MnWO4 (space group Cmcm), neutral W_i defect, 36-atom cell | r2SCAN (remark: not the ground state) | maximum displacement of a host atom from its unrelaxed position: 1.117 Å